| Compound | Case | Theory | Remark | Potential energy relative to the slab at rest and the projectile at infinity [eV] |
|---|---|---|---|---|
| p(2×2)-reconstructed Si(100) (initially bare, buckled dimers) after an uptake of 13.5 F atoms nm⁻² | one impact of a neutral 75 eV Ar atom, incident along the normal, aimed at a point 0.1 Å from the middle of the widest gap between the top atoms, on a line that passes 1.44 Å from F 0.5 Å below the top and 0.89 Å from Si 3.5 Å below the top, slab at 0 K, at the moment of the greatest force on the projectile | HSE06 on r²SCAN geometries | not checked against measurements; one trajectory, not a mean | 33.39 |